Calculated properties

We ran PBEsol on a copper-on-silver substitution (next to 2 Ag, 4 Al and 6 Zn) in monoclinic Ag3 Al2 Zn4 (C2/m) (1 in 12) and found that its N(E) within ~0.4 eV of EF is 0.287 states/eV per atom. We ran r2SCAN+D3(BJ)-ATM on monoclinic As3 B2 In3 P2 (Cm) and found that its N(E) within ~0.4 eV of EF is 0.043 states/eV per atom. When cubic Ba3 Co4 Ge4 (I-43m) is calculated with SOGGA, the N(E) within ~0.4 eV of EF is 0.820 states/eV per atom. When cubic As1 Cu3 S4 (P-43m) is calculated with r2SCAN+D4, the N(E) within ~0.4 eV of EF is 0.347 states/eV per atom. When a platinum-on-palladium substitution (next to 3 Ir and 9 Pd) in rhombohedral Ir2 Pd3 (R-3m) (1 in 21) is calculated with r2SCAN, the N(E) within ~0.4 eV of EF is 1.197 states/eV per atom. When a neutral Sb-on-S antisite in Ba4SbS2 (P21/m) (28-atom cell) is calculated with HISS, the N(E) within ~0.4 eV of EF is 0.451 states/eV per atom. We ran PBEsol on orthorhombic Ag1 Pb1 Sm1 (Cmc21) and found that its N(E) within ~0.4 eV of EF is 2.871 states/eV per atom, its spin polarization P close to the Fermi level is 81.23 % and its max. atomic spin moment ms is 5.439 μ_B. When V2NiAu (P4/mmm) is calculated with vdW-DF2, the N(E) within ~0.4 eV of EF is 1.062 states/eV per atom. When a silicon-on-arsenic substitution in a sheet of As1 Mn1 S4 (1 in 6) is calculated with r2SCAN, the N(E) within ~0.4 eV of EF is 0.166 states/eV per atom, the spin polarization P close to the Fermi level is -1.92 %, the total magnetization of the cell is 13.89 μ_B and the max. atomic spin moment ms is 2.839 μ_B. When a neutral Mg vacancy in MgHfNi4 (F-43m) (24-atom cell) is calculated with N12, the N(E) within ~0.4 eV of EF is 0.763 states/eV per atom. We ran PBEsol on an iodine-on-tellurium substitution in cubic Mg1 Pt1 Te1 (F-43m) (1 in 8) and found that its N(E) within ~0.4 eV of EF is 0.236 states/eV per atom. We ran LDA on a hafnium-on-plutonium substitution in C15 PuIr2 (1 in 8) and found that its N(E) within ~0.4 eV of EF is 2.043 states/eV per atom, its spin polarization P close to the Fermi level is 65.82 %, its total magnetization of the cell is 33.3 μ_B and its max. atomic spin moment ms is 4.685 μ_B. We ran vdW-DF2 on a platinum-on-nickel substitution in rhombohedral I1 Li2 Ni1 O6 (R3) (1 in 4) and found that its N(E) within ~0.4 eV of EF is 0.281 states/eV per atom, its spin polarization P close to the Fermi level is 48.40 %, its total magnetization of the cell is 4.016 μ_B and its max. atomic spin moment ms is 1.060 μ_B. We ran r2SCAN on a neutral vacancy on the ruthenium sublattice (next to 8 Ti) in tetragonal Ga1 Ru3 Ti2 (P4/mmm) (24-atom cell) (remark: doubtful) and found that its N(E) within ~0.4 eV of EF is 0.518 states/eV per atom. When a palladium-on-aluminum substitution in V2AlC MAX phase (1 in 8) is calculated with OFR2, the N(E) within ~0.4 eV of EF is 0.603 states/eV per atom. We ran PBEsol on a neutral vacancy on the germanium sublattice (site 8 of 10) in monoclinic C1 Ge10 Si1 (Cm) (36-atom cell) and found that its N(E) within ~0.4 eV of EF is 0.191 states/eV per atom.